Computed values

r2SCAN meta-GGA gives an O atom (bonded to 2 In, 1 Ga and 1 Zn; 3.53 Å from the defect) at interstitial H (charge +1; as a hydroxyl; nearest metals Zn at 2.3 Å, Ga at 2.4 Å, Zn at 2.7 Å, In at 2.8 Å and Ga at 2.9 Å) in amorphous indium gallium zinc oxide with an atomic ratio of In:Ga:Zn = 3:1:2 (remark: not checked against measurements; a learned potential made the glass; without the cell's charged background, about 0.2 eV higher per unit of positive charge; with the core hole its sign may differ) an initial-state O 1s binding-energy shift (relative to its element's mean in the defect-free film) of 0.08 eV and an initial-state O 1s binding-energy shift (relative to the same atom without the defect) of 0.10 eV.

harmonic transition-state theory on RPBE//rev-vdW-DF2 predicts that CHNH* → CH* + NH* on Si-terminated NbSi2(10-12) has a log10 of the forward rate constant in s⁻¹ (200 °C) of 6.4, a log10 of the forward rate constant in s⁻¹ (300 °C) of 7.7 and a log10 of the forward rate constant in s⁻¹ (400 °C) of 8.5.

r2SCAN+rVV10 gives an unsupported 8-cation-layer Hf0.5Zr0.5O2 (100) slab cleaved from the antipolar Pbca phase (indexed with a = 10.0 Å, b = 5.2 Å, c = 5.1 Å, alternating Hf/Zr layers, no adsorbates) (remark: the same calculation in HSE06 missed its lab check; the k-mesh can miss a band edge) an ionisation energy (from the bulk band edge, mean of both faces) of 7.82 eV.

transition-state theory on HSE06-D3(BJ)//r2SCAN+rVV10 predicts that MoO2Cl2 adsorbed on a full inhibitor layer of trimethoxy(propyl)silane (bound by Si(nPr)(OMe)3 + H* → SiC5H13O2* + CH4O; 2.5 per nm²), less one molecule per cell, on amorphous HfO2 with 6.7 OH per nm² (1.19 nm² cell) (remark: not checked against measurements; one patch of a glass that a learned potential made; with estimated vibrations) has a Arrhenius activation energy of molecular desorption (400 °C) of 1.64 eV, a log10 of the rate constant of molecular desorption in s⁻¹ (250 °C) of 1.3, a log10 of the rate constant of molecular desorption in s⁻¹ (400 °C) of 4.9 and a log10 of the rate constant of molecular desorption in s⁻¹ (550 °C) of 7.1.

RPBE//r2SCAN+rVV10 predicts that the etch step (*Si)2(*SiCl)SiCl + CF2(g) → (*Si)(*SiCl)SiCl-CF2-*Si (CF2 inserting into the Si-Si back bond) on dimerized Si(100)-(2×1) with one terminal Si-Cl bond per dimer atom (1.18 nm² surface cell) (remark: not checked against measurements) has an adsorption energy before reaction (negative if bound) of 0.06 eV and a reaction energy (from the separated reactants to the product) of -0.33 eV.

a collision-limit estimate on ωB97M(2)//PBE0-D3(BJ) predicts that the gas-phase reaction Ag(hfac)(C2Me2) → Ag(hfac) + butyne (C2Me2: 2-butyne, butyne: 2-butyne, hfac: hexafluoroacetylacetonato) (remark: not checked against measurements) has a log10 of an upper bound on the high-pressure rate constant in s⁻¹ (200 °C) of 5.5, a log10 of an upper bound on the high-pressure rate constant in s⁻¹ (300 °C) of 7.7 and a log10 of an upper bound on the high-pressure rate constant in s⁻¹ (400 °C) of 9.3.

RPBE//rev-vdW-DF2 predicts that the cleavage of the N,N'-dimethylacetamidinate ligand from adsorbed AlH2(Me-amd) on Al/Sc-terminated Al3Sc(111) (both fragments remaining adsorbed) (Me-amd: N,N'-dimethylacetamidinate) (remark: DFT didn't follow the whole path; the reactant is unbound in this method, so this means little; the top lies below the separated reactants or products) has an activation barrier from the adsorbed reactant of -0.27 eV.

DFT (PBEsol) gives the bcc Mo(110) / about 7 Å of melt-quenched MoO2 / bcc Mo(110) junction (the lowest in energy of 3 small samples, listed from the bottom up, close-packed rows parallel) (remark: the same calculation in r2SCAN missed its lab check; a learned potential made the glass; the film has reacted with the leads) a rigid work of separation (at the weakest rigid cut) of 2.08 J/m², a relaxed work of separation (at the weakest rigid cut) of 1.07 J/m², a rigid work of separation (between the lower Mo and the MoO2) of 5.84 J/m² and a rigid work of separation (between the MoO2 and the upper Mo) of 6.50 J/m².

HSE06 on r2SCAN geometries gives an H atom (of a hydroxyl; nearest O at 0.973 and 2.13 Å; its O has In at 2.24 Å (which has 5 O), In at 2.28 Å (6 O), In at 2.40 Å (5 O)) at interstitial H (charge -1; as a hydroxyl; nearest metals Zn at 2.4 Å, Zn at 2.6 Å, In at 2.8 Å, In at 2.8 Å and In at 2.9 Å) in amorphous InGaZnO4 (remark: such values missed their lab check, which had only other elements; a learned potential made the glass; it may ionize in a larger cell; metals trap two of the electrons, and in HSE06 such forms are almost never as stable as charge +1) a quadrupole coupling C_Q of ²H of 0.277 MHz and a field-gradient asymmetry η of 0.04.

r2SCAN meta-GGA gives the cobalt silicide CoSi2 (Fm-3m) (CaF2 prototype, tensile axis ∥ [210], all other σ_ij = 0) a strain energy (at 1% tensile strain) of 0.6 meV/atom, a strain energy (at 2.5% tensile strain) of 4.2 meV/atom, a strain energy (at 5% tensile strain) of 16.5 meV/atom, a strain energy (at 7.5% tensile strain) of 35.7 meV/atom and a strain energy (at 10% tensile strain) of 61.0 meV/atom.

B2GP-PLYP-D3(BJ)//ωB97X-D3(BJ) predicts that the dissociative attachment process e + TiCl2(OH) → Cl⁻ + TiCl(OH) in the gas phase (remark: not checked against measurements) has a thermochemical threshold energy at 0 K of 1.16 eV.

r2SCAN + SOC predicts that half-Heusler AuMgSn (relaxed using the r2SCAN functional) has a product ρλ of resistivity and mean free path (constant mean free path) of 12.7 ×10⁻¹⁶ Ω m².

DFT (PBEsol) predicts that a substitutional Cd atom in Rh (remark: this method missed its lab check) has a change in formation energy at a hydrostatic volume change of -1.5% of 126 meV, a change in formation energy at a hydrostatic volume change of +1.5% of -125 meV, a change in formation energy at -2% biaxial strain in the (111) plane of 237 meV, a change in formation energy at +2% biaxial strain in the (111) plane of -255 meV, a change in formation energy at -1% strain under uniaxial stress along [100] of 30 meV and a change in formation energy at +1% strain under uniaxial stress along [100] of -34 meV.

r2SCAN + SOC gives the magnesium palladium phosphide MgPd5P (P4/mmm) (remark: not checked against measurements) a squared Drude plasma energy (along a) of 15.1 eV² and a squared Drude plasma energy (along c) of 21.5 eV².

B2GP-PLYP-D3(BJ)//ωB97X-D3(BJ) gives gaseous OsMe2 (name: dimethylosmium) (remark: not checked against measurements) a vertical ionization energy of 7.54 eV, an adiabatic ionization energy of 7.51 eV, an adiabatic electron affinity of 1.02 eV and an anion vertical detachment energy of 1.97 eV.

rev-vdW-DF2 gives splitting of chemisorbed Hf(NH2) into a hafnium adatom and adsorbed NH2 on HfN(100) with a mixed hafnium/nitrogen termination (remark: this method puts whole depositions too far uphill; the program warned about an electronic state) a reaction energy (each species adsorbed separately) of 1.02 eV.

transition-state theory on optB88-vdW//r2SCAN+rVV10 predicts that the reaction RuCpEt(CO)2 → Ru(C5H5)Et(CO)* + CO* (RuCpEt(CO)2 = dicarbonyl(cyclopentadienyl)(ethyl)ruthenium) at a full inhibitor layer of bis(dimethylamino)dimethylsilane (bound by SiMe2(NMe2)2 → SiC6H17N2* + ½ H2; 1.9 per nm²) on bare Ru(0001) (1.57 nm² cell, gas at 10 Pa) (remark: not checked against measurements; an unconfirmed saddle; the inhibitors move aside, over an unknown barrier; the product can fall back, so it assumes a further step that takes 1 s; with estimated vibrations) has a log10 of the net rate per site in s⁻¹, ignoring competing reactions (150 °C) of -11.3, a log10 of the net rate per site in s⁻¹, ignoring competing reactions (250 °C) of -9.7 and a log10 of the net rate per site in s⁻¹, ignoring competing reactions (350 °C) of -9.4.

HSE06 ΔSCF on r2SCAN+rVV10 geometries predicts that a Hf atom (in HHfI2O; bonded to O and 2 I, and to 2 O of the surface) of the adsorbed product of the step O-HfI3* + H2O → O-HfI2(OH)* + HI (earlier: HfI4 binds at O-H and loses I as HI) on (101)-oriented α-cristobalite SiO2 with a single-silanol surface concentration of 4.9 × 10¹⁴ cm⁻² (coverage 0.61 × 10¹⁴ cm⁻²) (remark: its lab check passed, but had no case like this; its calibration, in a metal, may not carry over; the product may have lower forms; less sure for a transition metal in a compound) has a core-level Hf 4f7/2 binding energy (from the vacuum level of the adsorbate-free surface, calibrated to one measured line) of 22.97 eV.

CCSD(T)//PBE0-D3(BJ) predicts that the gas-phase reaction VCp2 + H2O → VCp(OH) + CpH (remark: not checked against measurements; the saddle lies below the separated products; the barrier from the reactants' complex may be much higher) has an activation enthalpy at 298 K (one step, from separated reactants) of 118.2 kJ/mol.

rev-vdW-DF2 gives the reaction Ru(acac)2(CO)2(g) + 8 AlH3(N(CH3)3)(g) → RuAl6(s) + 2 AlH2(acac)(g) + 8 N(CH3)3(g) + 2 CO(g) + 10 H2(g) (acac: acetylacetonate) (remark: this method missed its lab check, putting depositions too far uphill) an electronic reaction energy of -2.50 eV, a reaction free energy with each gas at 1 bar (200 °C) of -11.00 eV, a reaction free energy with each gas at 1 bar (300 °C) of -12.62 eV and a reaction free energy with each gas at 1 bar (400 °C) of -14.26 eV.

r2SCAN meta-GGA gives an interstitial O2 molecule in amorphous In-Ga-Zn oxide (In:Ga:Zn = 1:2:1) (at a void-edge site hosting molecular O2 (S = 1) at q = 0, neither O coordinated to a metal) (remark: a learned potential made the glass; not checked against measurements, and a related check on crystals missed; one site in one model) an effective correlation energy U of 0.26 eV.

transition-state theory on HSE06-D3(BJ)//r2SCAN+rVV10 predicts that the reaction SiHCl3(g) → SiHCl2* + Cl* (dissociative adsorption) at the two atoms of one dimer (bare Si and bare Si) on Si(001)-2×1 with H background coverage around the reaction site and one P atom just beneath that site (2.36 nm² surface cell) (remark: r2SCAN+rVV10 missed its lab check on barriers) has a log10 of the rate constant of crossing the barrier in s⁻¹ (from the adsorbed state, 800 °C) of 10.1 and a log10 of the rate constant of crossing the barrier in s⁻¹ (from the adsorbed state, 1000 °C) of 10.3.

HSE06 hybrid DFT predicts that N on O's site in Cu2O (Pn-3m) (in its lowest form at each charge) (remark: not checked against measurements) has an isotropic principal value of the elastic dipole (positive if it expands the crystal) (charge -1, Fermi level at the valence band top) of -1.9 eV.

ωB97M-V//r2SCAN+rVV10 predicts that the reaction Al* + 3 F* + 2 HCl(g) → Al vacancy + AlFCl2(g) + 2 HF(g) at a top Al atom (originally bonded to 3 F and 3 O) on fluorinated α-phase Al2O3(0001) with 10.2 F per square nanometre (on a reconstructed surface, cell area 1.37 nm²) (remark: r2SCAN+rVV10 missed its lab check on which materials etch; the starting site has a lower form; the surface has many rebuilt forms, and lower ones may exist) has an overall reaction energy per atom removed of 5.01 eV.

scalar-relativistic Hartree-Fock predicts that an isolated Mo⁰–Pd⁰ atom pair (state: lowest found, energy reference: free atoms) (remark: not checked against measurements) has an interaction energy (1.3 Å apart) of 49.21 eV, an interaction energy (1.4 Å apart) of 31.98 eV, an interaction energy (1.5 Å apart) of 21.43 eV, an interaction energy (1.6 Å apart) of 14.80 eV, an interaction energy (1.8 Å apart) of 6.659 eV and an interaction energy (2 Å apart) of 3.189 eV.

r2SCAN + SOC predicts that the lithium silver germanide LiAg2Ge (Fm-3m) (relaxed using the r2SCAN functional) has a product ρλ of resistivity and mean free path (constant mean free path) of 11.8 ×10⁻¹⁶ Ω m².

B2GP-PLYP-D3(BJ)//ωB97X-D3(BJ) gives neutral loss of CH2 on electron ionization of gaseous CH2CHO (products: HCO⁺ + CH2 + 2 e⁻) (parent molecule: vinoxy radical) (remark: not checked against measurements) a thermochemical threshold energy at 0 K of 12.31 eV.

HSE06 hybrid DFT predicts that Ag replacing Ti in anatase (O2Ti) (remark: less sure for a partly filled d or f shell; the host's gap is unsure) has a transition level above valence band (+2/-1) of 1.41 eV, a transition level below conduction band (+2/-1) of 2.27 eV, a transition level above valence band (-1/-2) of 1.83 eV, a transition level below conduction band (-1/-2) of 1.85 eV, a transition level above valence band (-2/-3) of 2.63 eV and a transition level below conduction band (-2/-3) of 1.05 eV.

ωB97X-D3(BJ) predicts that the gas-phase reaction Hf(MeCp)2(CH3)2 + Si(NH2)4 → Hf(NHSi(NH2)3)(MeCp)(CH3)2 + MeCpH (second reactant: a molecular model of an amino group; surface modeled: silicon nitride; MeCpH: 1-methylcyclopentadiene) (remark: another of the model's groups binds in the highest saddle, which may lie too low) has an activation entropy at 298 K and 1 bar (from separated reactants, singlet path) of -189.0 J/(mol K) and a zero-point contribution to the activation enthalpy (from separated reactants, singlet path) of -8.3 kJ/mol.

r2SCAN+rVV10 predicts that antipolar orthorhombic (Pbca) HfO2 with Sr on 3.12% of the cation sites and compensating vacancies on 1.56% of the O sites (clamped to the polar phase's (111) plane at -1% biaxial strain, in its own lowest orientation, one quasi-random Hf31SrO63 cell) (remark: not checked against measurements) has a shortest edge of the pseudocubic cell of 4.989 Å, a middle edge of the pseudocubic cell of 5.056 Å and a longest edge of the pseudocubic cell of 5.218 Å.

TASK on r2SCAN+rVV10 geometries predicts that a short-circuited TiN(111)/Hf0.5Zr0.5O2(001)/TiN(111) capacitor with a polar Pca2_1 film and Ti-terminated electrodes (8 cation planes thick, ordered alloy, rock-salt TiN strained to fit the film, abrupt single-domain model, polarization counted from cubic fluorite, with 1/2 F added for each outermost cation at its top interface, at the bottom electrode) (remark: the same calculation in r2SCAN+rVV10 missed its lab check; sensitive to spin; includes any change in the interface's bonding) has a change in the electron barrier on polarization switching (pointing away from the electrode minus toward it) of 0.56 eV.

PBE0-D3(BJ) on r2SCAN+rVV10 geometries predicts that the reaction Si-O + H2O → Si-OH + H-O of one molecule with one Si-O bond in borosilicate glass with a 4:15 molar ratio of boron to silicon (model composition Si30B8O72) (one scissile bond of 1.62 Å selected for a low-lying transition state, with 4 O around the target Si and 2 Si around the leaving O, whose other bond is at 149° to it) (remark: the glass is a bond-switching model) has a calculated gap of the cell at Γ (before the molecule comes) of 8.28 eV, a calculated gap of the cell at Γ (with the molecule beside it, before it reacts) of 7.91 eV, a calculated gap of the cell at Γ (at the transition state) of 8.03 eV and a calculated gap of the cell at Γ (in the product) of 8.28 eV.